* InGaZnO₄ in the amorphous state, In atom (neighbours O at 2.12, 2.12, 2.13, 2.14 and 2.22 Å; nearest metal Zn at 3.12 Å; 5.06 Å from the defect) at an O vacancy holding one H (charge 0; as H on metal; the missing O was bonded to 2 In, 1 Ga and 1 Zn; nearest metals In at 1.9 Å, In at 2.1 Å, Zn at 2.2 Å, Ga at 3.3 Å and Ga at 3.4 Å): DFT (r2SCAN) (remark: not checked against measurements; a learned potential made the glass; it may ionize in a larger cell; this method's Ga and In couplings were 30 to 70% too small in two measured radicals; the isotropic part lacks core polarization; this form is never the stable one in HSE06) isotropic part of the ¹¹⁵In hyperfine tensor 118 MHz, principal ¹¹⁵In hyperfine coupling constant of least magnitude 117 MHz, principal value of A(¹¹⁵In) with the second-largest magnitude 117 MHz, largest-magnitude principal value of the ¹¹⁵In hyperfine tensor 118 MHz